DFT results

Compound & Case & Theory & Remark & Core-level C 1s binding-energy shift (relative to C bonded to 3 H and C in gaseous Hf(OEt)4) [eV] \\
\hline
amorphous SiO$_{2}$ bearing 4.1 OH groups per square nanometer & C atom (bonded to 3 H and C; one of 4 alike) of intact adsorbed Hf(OEt)4, surface concentration Γ = 0.34 nm⁻² & HSE06 ΔSCF on r2SCAN+rVV10 geometries & not checked against measurements; one small patch, and a learned potential made the glass; the surface is metastable, as it has a lower form; at best metastable, as a reacted form is lower & -0.37 \\